According to TASK, an O vacancy with added N near the interface of amorphous HfO2 on amorphous InGaZn4O7 (2.7 Å into the amorphous InGaZn4O7 from interface 1) (remark: one site in one model; the defect moves or rebonds away from this site; includes a wider rearrangement of the stack; an unsure charge correction; its depth differs with its charge; the same calculation in HSE06 missed its lab check) has an E(+4/0) − E_V, with E_V of amorphous InGaZn₄O₇ of 1.06 eV and an E(+4/-1) − E_V, with E_V of amorphous InGaZn₄O₇ of 1.08 eV.